BaCN2 (R-3m), +0.5% biaxial strain in the (0001) plane / GW (G0W0@r²SCAN) / calculated E_g^dir 5.741 eV
TiSe2Br2 (C2/m) / BEEF-vdW (remark: doubtful) / effective mass of electrons 2.14 m₀